[PBEsol] Na3SmBr6(11-20) slab in R-3, No. 148, 3.7 Å thick layer: E_vac − E_CBM = 5.95 eV
[BLYP] CsAuSe3 in C2/c, (001) surface, 3.5 Å film: E_vac − E_CBM = 2.36 eV
[vdW-DF-cx] ScBN2(11-20) slab in P3m1, No. 156, 4.6 Å thick layer: E_vac − E_CBM = 1.76 eV
[LDA] CdHg2SeTe2(100) slab in Cmc21, No. 36, 13.5 Å thick layer: E_vac − E_CBM = 4.73 eV
[HISS+SOC] Al2BPAs2 in P3m1, (11-20) surface, 5.6 Å film: E_vac − E_CBM = 4.35 eV
[r²SCAN] Sr2CoTcO6(100) slab in I4/m, No. 87, 5.5 Å thick layer (remark: not the ground state): E_vac − E_CBM = 3.68 eV
[r²SCAN] HgS(101) slab in P42/mnm, No. 136, 14.4 Å thick layer: E_vac − E_CBM = 3.82 eV
[TASK] PbHfO3(010) slab in P21/m, No. 11, 6.9 Å thick layer: E_vac − E_CBM = 1.16 eV
[HISS] Ca3Al2O6 in I4/mmm, (101) surface, 10.8 Å film: E_vac − E_CBM = 1.46 eV
[PBEsol] LaTl5Te4 in C2/m, (010) surface, 9.2 Å film: E_vac − E_CBM = 3.34 eV
[PBE0@PBE] ordered BiSbS0.5Te2.5 in Cm, No. 8, two-dimensional crystal, 2-layer-thick film: E_vac − E_CBM = 4.10 eV
[PBEsol] BeZnTe2, (010)-cut slab, film thickness ca. 8 Å, Miller–Bravais indices {11-20} in the underlying hexagonal lattice: E_vac − E_CBM = 3.23 eV
[LDA] BaSrSi(110) slab in F-43m, No. 216, 10.9 Å thick layer: E_vac − E_CBM = 1.77 eV
[HSE06+D3] HgTeSe2 in C2/m, No. 12, two-dimensional crystal, 2-layer-thick film: E_vac − E_CBM = 3.95 eV
[HSE06] CdSiSb2(110) slab in I-42d, No. 122, 9.0 Å thick layer: E_vac − E_CBM = 4.28 eV
[LDA] monoclinic NaNiO2(100) slab, 5.0 Å thick layer: E_vac − E_CBM = 6.58 eV
[HISS] Al2CS(110) slab in I-42d, No. 122, 10.6 Å thick layer: E_vac − E_CBM = 3.43 eV
[LDA] antifluorite Rb2O in Fm-3m, (110) surface, 14.2 Å film: E_vac − E_CBM = 0.62 eV
[SOGGA] Sr2ZnPAs(100) slab in P21/m, No. 11, 21.1 Å thick layer: E_vac − E_CBM = 2.54 eV
[HSE06] RbBS2, (11-20) film, about 8 Å thick, with Na for the outermost Rb: E_vac − E_CBM = 1.79 eV
[r²SCAN] Na2HfI6 in R-3, No. 148, two-dimensional crystal, 3-layer-thick film: E_vac − E_CBM = 4.01 eV
[TM] Lu2O2Se in P-3m1, (11-20) surface, 3.7 Å film: E_vac − E_CBM = 2.94 eV
[mTASK] matlockite-type BiOBr, two-dimensional crystal, 3-layer-thick film: E_vac − E_CBM = 3.91 eV
[TASK] Al2O3(001) slab in P21/c, No. 14, 7.5 Å thick layer: E_vac − E_CBM = 2.09 eV [measured: Al2O3 (phase not stated): electron affinity = 1.92 eV]